First-principles data

Ca-doped tetragonal (P42/nmc) HfO<sub>2</sub> with Ca on 3.12% of cation sites and compensating vacancies on 1.56% of O sites (clamped to the polar phase's (001) plane at 0% biaxial strain, in its own lowest orientation, one quasi-random Hf31CaO63 cell) was studied in DFT-PBEsol (remark: the same calculation in r2SCAN+rVV10 missed its lab check; linear only in small fields; functionals disagree widely), where its tr(ε^S)/3 (static, relative) equals 114.1, its clamped out-of-plane static dielectric constant with the c axis lying in the film plane equals 196.6, its minimum principal static dielectric constant (clamped, constant strain) equals 20.3, its middle principal static relative permittivity at fixed strain equals 86.0 and its largest principal static relative permittivity ε^S equals 236.0.

Within r2SCAN+rVV10, polar orthorhombic (Pca21) HfO<sub>2</sub> with Ce on 3.12% of the cation sites (stress-free, one quasi-random Hf31CeO64 cell) is found to have a tr(ε^S)/3 (static, relative) of 21.5, an ε<sub>aa</sub>(0) at fixed strain, a being the long axis of 19.2, an ε<sub>22</sub>(0), electronic plus ionic, at fixed strain of 23.3 and a static dielectric constant along the polar c axis at fixed strain of 22.1.

tetragonal (P42/nmc) ZrO2 with Al on 6.25% of the cation sites and W on 3.12% of the cation sites (stress-free, one quasi-random Zr29Al2WO64 cell) was studied in r2SCAN+rVV10 (remark: this method missed its lab check; the tetragonal cell is distorted, and is tetragonal only on average), where its tr(ε^S)/3 (static, relative) equals 39.8, its minimum principal static dielectric constant (clamped, constant strain) equals 18.7, its middle principal static relative permittivity at fixed strain equals 43.4 and its largest principal static relative permittivity ε^S equals 57.4.

monoclinic P21/c ZrO<sub>2</sub> co-doped with Y (6.25%) and Ta (6.25%) on the cation sublattice (clamped to the polar phase's (001) plane at -2% biaxial strain, in its own lowest orientation, one quasi-random Zr28Y2Ta2O64 cell) was studied in r2SCAN+rVV10 (remark: not checked against measurements), where its tr(ε^S)/3 (static, relative) equals 19.1, its static ε<sub>zz</sub> at fixed strain, z along the film normal, the long axis along z and the twofold axis normal to z equals 16.1, its tr(ε<sub>∞</sub>)/3 equals 4.91, its minimum principal static dielectric constant (clamped, constant strain) equals 15.9, its middle principal static relative permittivity at fixed strain equals 20.2 and its largest principal static relative permittivity ε^S equals 21.1.